DFT (r2SCAN) run on Si dangling bond (backed by two O and one Ge) with added OH near the interface of SiO2 on Ge(001), at a depth of 1.1 Å in amorphous SiO2 from interface 2 (remark: one site in one model; the site was built around H, so may be tight; a lower structure may be missing; not checked against measurements) finished: binding energy (positive if bound) relative to a free OH radical (Fermi level at the VBM of Ge) = 4.59 eV, binding energy (positive if bound) relative to a free OH radical (Fermi level at mid-gap of Ge) = 4.72 eV, binding energy (positive if bound) relative to a free OH radical (Fermi level at the CBM of Ge) = 4.86 eV
hybrid DFT (HSE06) run on As dangling bond (backed by one As, one Ga and one In) with added OH near the interface of Al2O3 on As-terminated In0.5Ga0.5As(001), in the In0.5Ga0.5As, 0.9 Å away from interface 1 with Al2O3, top (001) face, arsenic termination (remark: one site in one model; the site was built around H, so may be tight; a lower structure may be missing; the passivant doesn't stay bonded at the defect; the defect moves or rebonds away from this site; not checked against measurements) finished: binding energy with respect to a gas-phase OH radical, positive when bound, with charge q = -1 before and after = 3.73 eV, binding energy (positive if bound) relative to a free OH radical (Fermi level at mid-gap of In0.5Ga0.5As) = 3.73 eV, binding energy (positive if bound) relative to a free OH radical (Fermi level at the CBM of In0.5Ga0.5As) = 3.76 eV
DFT (r2SCAN) run on Ge dangling bond (backed by two Ge and one O) with added OH near the interface of Al2O3 on Ge(001), depth 0.8 Å in the Ge, upper (001) face against Al2O3, interface 1 (remark: one site in one model; the site was built around H, so may be tight; a lower structure may be missing; the passivant also bonds to other atoms; not checked against measurements) finished: binding energy with respect to a gas-phase OH radical, positive when bound, with charge q = 0 before and after = 4.19 eV, binding energy (positive if bound) relative to a free OH radical (Fermi level at the VBM of Ge) = 4.10 eV, binding energy (positive if bound) relative to a free OH radical (Fermi level at mid-gap of Ge) = 3.96 eV, binding energy (positive if bound) relative to a free OH radical (Fermi level at the CBM of Ge) = 3.83 eV
DFT (r2SCAN) run on a Si dangling bond (backed by three N) with added OH near the interface of Si3N4 on the polar faces of GaN, 1.0 Å into the amorphous Si3N4 from interface 2, the N face, (000-1), of GaN against Si3N4 (remark: one site in one model; the site was built around H, so may be tight; a lower structure may be missing; not checked against measurements) finished: binding energy with respect to a gas-phase OH radical, positive when bound, with charge q = 0 before and after = 5.66 eV, binding energy (positive if bound) relative to a free OH radical (Fermi level at the VBM of GaN) = 3.29 eV, binding energy (positive if bound) relative to a free OH radical (Fermi level at mid-gap of GaN) = 4.47 eV, binding energy (positive if bound) relative to a free OH radical (Fermi level at the CBM of GaN) = 5.65 eV